Formula	Space group	Case	Theory	Remark	Result
NaH$_{3}$ZnO$_{3}$	P4$_{2}$bc, tetragonal	(110)-oriented surface, 7.6 Å film	PBEsol	-	surface energy 0.71 J/m²
Zr$_{4}$GaAl	P4/mcc, tetragonal	-	r2SCAN+SOC	-	density of states within about 0.4 eV of the Fermi level 1.051 states/eV per atom
Zr$_{4}$C$_{2}$SbAs	P$\bar{6}$m2, hexagonal	lead-for-arsenic substitution, 1 in 4	r2SCAN	-	density of states within about 0.4 eV of the Fermi level 0.445 states/eV per atom
Zr$_{2}$TiSiO$_{8}$	Pm, monoclinic	-	r2SCAN	-	formation energy -3.22 eV per atom
La2Pd3TiGe4	P-4m2	neutral Pd vacancy (4-fold site), 30-atom cell	r2SCAN	-	mean outward shift of the defect site's first shell of neighbours 0.012 Å; largest shift of a host atom 0.027 Å
Ca$_{6}$AgGa$_{5}$	Cmmm, orthorhombic	(010)-oriented surface, 15.3 Å film	PET-OMat-S (machine-learned potential)	-	surface energy 0.59 J/m²
ZrNiCuSi2	I-4m2	(100) surface, 5.6 Å film	r2SCAN	-	calculated band gap 0.00 eV
Li$_{2}$Ba$_{2}$SbBi	P$\bar{6}$m2, hexagonal	(11$\bar{2}$0)-oriented surface, 7.4 Å film	PBEsol	-	ionization potential 3.29 eV
La$_{2}$NiPdZn	Cm, monoclinic	-	r2SCAN	-	density of states within about 0.4 eV of the Fermi level 0.745 states/eV per atom; shear modulus (Hill average) 20.34 GPa; Young's modulus (Hill average) 56.10 GPa; energy of mixing from La2Ni2Zn and La2Pd2Zn in the Immm structure 6.457 meV/atom; Poisson's ratio (Hill average) 0.379; longitudinal speed of sound in a polycrystal 3.660 km/s
MnFe$_{2}$Pd$_{3}$Ni$_{3}$	R32, rhombohedral	-	r2SCAN+rVV10	-	net magnetic moment 1.44 μB per atom
KAgO$_{2}$	Cmcm, orthorhombic	-	AM05	-	formation energy -0.72 eV per atom
Li$_{2}$MnTeO$_{6}$	C2, monoclinic	neutral oxygen-site vacancy (site 2 of 3), 30-atom cell, from the pure elements	r2SCAN+rVV10	doubtful: it includes the strain energy of another functional's geometry	formation energy 2.81 eV
Ti$_{2}$Ru$_{3}$Ga	P$\bar{3}$m1, trigonal	-	HSE06	-	calculated band gap 0.00 eV
B2 MnPd	Pm-3m	Pb substituting for Mn, 1 in 16	r2SCAN	-	density of states within about 0.4 eV of the Fermi level 0.477 states/eV per atom; spin polarisation near the Fermi level -3.76 %; net spin moment of the cell 4.159 μB; largest spin moment on one atom 4.310 μB
LaYAgCu	F$\bar{4}$3m, cubic	(110)-oriented surface, 5.1 Å film	HSE06	-	density of states within about 0.2 eV of the Fermi level 0.865 states/eV per atom
Sr2Sn	Pnma	(001) surface, 20.0 Å film	HSEsol	-	electron affinity 2.24 eV